Calculated properties

At the HSE level, Y3LuGa2B2 [Cm] shows a calculated bandgap energy of 0.0 eV.

According to HSE, CoZn₃ [I4/mmm, no. 139] has a calculated bandgap energy of 0.0 eV.